DFT results

compound	system	functional	remark	result
a-InGaO (In:Ga = 1:2)	O atom (bonded to 1 In and 2 Ga; 3.24 Å from the defect) at interstitial H (charge +1; as a hydroxyl; nearest metals Ga at 2.5 Å, Ga at 2.5 Å, Ga at 2.7 Å, Ga at 3.3 Å and Ga at 3.5 Å)	LAK on r2SCAN geometries	such values missed their lab check; a learned potential made the glass	nuclear quadrupole coupling constant C_Q of ¹⁷O 4.88 MHz
NH2 adsorbed on bare θ-TaN(0001), ending in Ta	coverage 1.12 per nm², reacted: split into NH (on Ta) and H (on Ta), 1 N-H bond opened	RPBE	the same calculation in r2SCAN+rVV10 missed its lab check; the surface is metastable, as it has a lower form; other products may be lower	reactive chemisorption energy, gas-phase reference (negative = exothermic) -5.64 eV